At the DFT (r2SCAN) level, the (100) delta-NbN surface shows a work function φ of 3.00 eV. Experiment gives NbN (Fm-3m) a work function of 4.72 eV (MOCVD film, few at.% C and O). At the DFT (r2SCAN) level, the (22-43) Fe8Ga surface (space group R-3) shows a work function φ of 3.75 eV. At the DFT (r2SCAN) level, the (0001) Mn6SbO12 surface (space group R-3) shows a work function φ of 5.78 eV. At the DFT (r2SCAN) level, the (011) surface of Ca5Rh14B10 (space group Fmmm) shows a work function φ of 3.84 eV. At the DFT-PBEsol level, the (100) Hf4NbN5 surface (space group I4/m) shows a work function φ of 2.68 eV. According to r²SCAN+rVV10, the (100) La2AlGe2 surface (space group C2/c) has a work function φ of 2.90 eV. At the DFT (r2SCAN) level, the (211) YAg2In surface (space group Fm-3m) shows a work function φ of 3.73 eV. At the DFT (r2SCAN) level, the (10-14) surface of SmThN2 (space group R-3m) shows a work function φ of 1.82 eV. According to DFT (r2SCAN), the (001) Ti3RuO8 surface (space group Immm) has a work function φ of 5.91 eV. At the DFT-PBEsol level, the (001) ZrGe2 surface (space group Cmcm) shows a work function φ of 4.19 eV. At the DFT (r2SCAN) level, the (100) Pd5Zn2As surface (space group Pbam) shows a work function φ of 4.54 eV. According to r²SCAN+rVV10, the (001) PbSn3 surface (space group P-4m2) has a work function φ of 4.51 eV. At the DFT (r2SCAN) level, the (10-10) Sc5Pb3 surface (space group P6_3/mcm) shows a work function φ of 4.58 eV. At the r²SCAN+rVV10 level, the (001) surface of Co8Pt (space group Cmcm) shows a work function φ of 5.03 eV. At the DFT (r2SCAN) level, the (210) B2 ScRu surface (space group Pm-3m) shows a work function φ of 3.68 eV. According to DFT (r2SCAN), the (110) ZrCuAu surface (space group I4mm) has a work function φ of 4.25 eV. At the DFT (r2SCAN) level, the (111) surface of Sc3MgC (space group Pm-3m) shows a work function φ of 3.84 eV. According to r²SCAN+rVV10, the (100) SrAgSn3 surface (space group I4mm) has a work function φ of 3.83 eV. At the DFT (r2SCAN) level, the (221) NbRu2Be surface (space group Fm-3m) shows a work function φ of 4.35 eV. At the DFT (r2SCAN) level, the (10-11) surface of Fe4CoAl2 (space group R-3m) shows a work function φ of 4.05 eV. According to DFT (r2SCAN), the (11-24) HfBeB surface (space group P6_3/mmc) has a work function φ of 4.09 eV. At the DFT (r2SCAN) level, the (111) NbMo4Si3 surface (space group I4/mcm) shows a work function φ of 4.26 eV. According to DFT (r2SCAN), the (101) ScCoGe surface (space group Pnma) (ISPIN = 1) has a work function φ of 3.40 eV. According to RPBE, the (10-14) Fe2Co3Ge surface (space group P-3m1) has a work function φ of 4.58 eV.